First-principles data

We ran r2SCAN with spin–orbit coupling + Boltzmann transport on cubic Li2PdIn (F-43m) (remark: the same calculation in r2SCAN missed its lab check) and found that its electron mean free path at 295 K, as ρλ over the phonon-limited resistivity is 10.8 nm and its current-weighted electron mean free path at 295 K is 11.4 nm.
We ran RPBE + Boltzmann transport on hexagonal NbRh3 (P63/mmc) (remark: the same calculation in r2SCAN missed its lab check) and found that its electron mean free path at 295 K, as ρλ over the phonon-limited resistivity (along a) is 8.10 nm, its electron mean free path at 295 K, as ρλ over the phonon-limited resistivity (along c) is 7.34 nm, its current-weighted electron mean free path at 295 K (along a) is 10.0 nm and its current-weighted electron mean free path at 295 K (along c) is 9.14 nm.
We ran RPBE + Boltzmann transport on cubic LiPt7 (Fm-3m) (remark: the same calculation in r2SCAN missed its lab check) and found that its electron mean free path at 295 K, as ρλ over the phonon-limited resistivity is 4.67 nm and its current-weighted electron mean free path at 295 K is 5.69 nm.
When cubic ordered Mg0.5Cd0.5Ag (Fm-3m) is calculated with PBEsol + Boltzmann transport (remark: the same calculation in r2SCAN missed its lab check), the electron mean free path at 295 K, as ρλ over the phonon-limited resistivity is 20.8 nm and the current-weighted electron mean free path at 295 K is 21.9 nm.
We ran PBEsol + Boltzmann transport on NiAs-type platinum monobismuthide (remark: the same calculation in r2SCAN missed its lab check) and found that its electron mean free path at 295 K, as ρλ over the phonon-limited resistivity (along a) is 9.19 nm, its electron mean free path at 295 K, as ρλ over the phonon-limited resistivity (along c) is 8.58 nm, its current-weighted electron mean free path at 295 K (along a) is 9.56 nm and its current-weighted electron mean free path at 295 K (along c) is 9.69 nm.
When tetragonal MgIn (P4/mmm) is calculated with r2SCAN with spin–orbit coupling + Boltzmann transport (remark: the same calculation in r2SCAN missed its lab check), the electron mean free path at 295 K, as ρλ over the phonon-limited resistivity (along a) is 14.9 nm, the electron mean free path at 295 K, as ρλ over the phonon-limited resistivity (along c) is 13.9 nm, the current-weighted electron mean free path at 295 K (along a) is 15.8 nm and the current-weighted electron mean free path at 295 K (along c) is 14.7 nm.
We ran r2SCAN + Boltzmann transport on hexagonal ScOs2 (P63/mmc) (remark: this method missed its lab check; the mean free path is too short for Boltzmann transport to be reliable) and found that its electron mean free path at 295 K, as ρλ over the phonon-limited resistivity (along a) is 1.67 nm, its electron mean free path at 295 K, as ρλ over the phonon-limited resistivity (along c) is 1.66 nm, its current-weighted electron mean free path at 295 K (along a) is 1.97 nm and its current-weighted electron mean free path at 295 K (along c) is 1.90 nm.
We ran r2SCAN with spin–orbit coupling + Boltzmann transport on tetragonal LaPd2Si2 (I4/mmm) (remark: the same calculation in r2SCAN missed its lab check) and found that its electron mean free path at 295 K, as ρλ over the phonon-limited resistivity (along a) is 6.05 nm, its electron mean free path at 295 K, as ρλ over the phonon-limited resistivity (along c) is 8.05 nm, its current-weighted electron mean free path at 295 K (along a) is 7.15 nm and its current-weighted electron mean free path at 295 K (along c) is 8.77 nm.